{"compound": "a free-standing (101) film of 8 cation layers cut from polar orthorhombic (Pca21) Hf0.5Zr0.5O2", "system": "polar axis c, Hf and Zr in alternate planes, at +1.5% biaxial strain, with 1 × (OH⁻ added on the positive face and H⁺ added on the negative face) per 38 Å² cell", "method": "LDA on r2SCAN+rVV10 geometries", "remark": "not checked against measurements; sensitive to the arrangement of H", "vacuum level difference between the polar faces (positive minus negative) [eV]": 1.29}
{"compound": "vacuum-separated HfO2 (101) slab containing 8 cation planes and constructed from the non-centrosymmetric orthorhombic structure (space group Pca2_1)", "system": "polar axis c, with 1 × (O replaced by 2 Cl) on each face per 36 Å² cell", "method": "r2SCAN+rVV10", "remark": "not checked against measurements; it may have no barrier to the lower form; only metastable", "vacuum level difference between the polar faces (positive minus negative) [eV]": -2.06}